Simulation summary

| formula | space group | system | method | remark | result |
|---|---|---|---|---|---|
| tetragonal HfSe(100) | I41md | 7.0 Å thick film | TASK | - | workfunction 3.88 eV |
| cubic Ca6SnO8 | Fm-3m | - | HSE | - | calculated largest Eg near the Fermi energy 4.864 eV; calculated highest occupied to lowest unoccupied eigenvalue gap 4.864 eV |
| orthorhombic Li2BaAsP | Fmm2 | - | r2SCANh | - | mixing energy relative to Li2BaAs2 and Li2BaP2 in the I4/mmm structure 8.622 meV per atom |
| orthorhombic bismuth telluride | Pnma | two-dimensional (2D) nanosheet, layer count 1 | r2SCAN+D3(BJ) | - | direction-averaged hole mass mh (harmonic mean) 0.818 m0 |
| tetragonal HfWO4(100) | P4/nmm | 3.5 Å thick film | DFT-LDA | - | E_vac − E_VBM 3.91 eV |
| monoclinic tungsten monoboride | C2/c | Cl-for-B substitution, substituted fraction x = 1/14 | r2SCAN+SOC | doubtful: it includes the strain energy of another functional's geometry | energy of substitution 7.03 eV |
| rhombohedral Mg5Zn | R32 | - | WC | doubtful | average DOS within approximately ±0.4 eV of the Fermi level 0.326 states/eV per atom |
| orthorhombic La3Ni2Ge2 | Immm | - | HISS | - | calculated E_gap 0.00 eV |